First-principles data

BEEF-vdW predicts that Rh3Ni3Ag2Al8 in P4/mmm has a calculated E_gap of 0.0 eV.
HSE06 predicts that rhombohedral ZnGa₂SnO₆ in R3, rhombohedral has a calculated E_gap of 3.7 eV.